Computed values

With DFT-PBEsol, we obtain for ordered Si0.5Ge0.125Sn0.375 (Cm) (-2% [100] uniaxial strain) a density of states within about 0.2 eV of the Fermi energy of 0.044 states/eV per atom, an energy difference ΔE with respect to the unstrained lattice of 3.380 meV per atom and a uniaxial stress σ (positive in tension) of -2.129 GPa. With BEEF-vdW, we obtain for 3R-TaSe2 (R3m) (at 6 GPa) a density of states within about 0.2 eV of the Fermi energy of 0.788 states/eV per atom and a mean Fermi speed of 2.790 10⁵ m/s. Calculations on Ta2WB2 (P4/mbm) with revTPSS yield a density of states within about 0.2 eV of the Fermi energy of 0.215 states/eV per atom. With vdW-DF3-opt1, we obtain for Sc4IrPd3 (P4/mmm) (remark: doubtful) a density of states within about 0.2 eV of the Fermi energy of 0.568 states/eV per atom.